First-principles data

Crystal & Symmetry & System & Functional & Result \\
\hline
Li4TiO4 & Cmcm & - & G0W0@r2SCAN & calculated direct QP gap (G₀W₀+SOC) 7.87 eV; calculated ΔE_g (direct minus fundamental, SOC-corrected G0W0) 0.00 eV \\
ZnGa2GeN4 & P-42m & - & r2SCAN meta-GGA & mass density 6.11 g/cm^3; energy relative to competing phases 30 meV per atom \\
Sc4Zr7Pb2B20 & P-6m2 & - & DFT (PBEsol) & formation energy -0.9 eV per atom \\
LiNi2H3 & I4/mmm & (001) surface & r2SCAN meta-GGA & H2 adsorption energy ΔE_ads in the molecular state from r2SCAN -0.18 eV \\